SbCNS$_{3}$F$_{6}$ (space group P$\bar{1}$); r2SCAN+rVV10; CBM effective mass: 15.00 m_e
RbNa2PbF8 (space group P2/m); r2SCAN; CBM effective mass: 37.00 m_e